First-principles data

| compound | symmetry | system | functional | result |
|---|---|---|---|---|
| Zr3CoGe2 | Pnma | (100) surface, 16.0 Å film | r²SCAN | ⟨d$_{NN}$⟩ 2.525 Å; slab thickness d between the centres of the outermost atoms 15.74 Å; minimum distance between any two atoms 2.360 Å |
| CoNi$_2$ | #164 | (0001) surface plane, slab thickness = 18.0 Å | GGA-PBEsol | ⟨d$_{NN}$⟩ 2.437 Å; slab thickness d between the centres of the outermost atoms 15.99 Å; minimum distance between any two atoms 2.424 Å |
| YPt2Al | P63/mmc | (10-10) surface, 7.5 Å film | r²SCAN | ⟨d$_{NN}$⟩ 2.617 Å; slab thickness d between the centres of the outermost atoms 5.925 Å; minimum distance between any two atoms 2.520 Å |
| Ni$_5$AlSe$_2$ | #139 | ultrathin sheet, 3 layers thick | r2SCAN+D3(BJ) | ⟨d$_{NN}$⟩ 2.351 Å; z$_{max}$ − z$_{min}$ of the atomic positions 24.70 Å; average layer-to-layer distance 9.104 Å |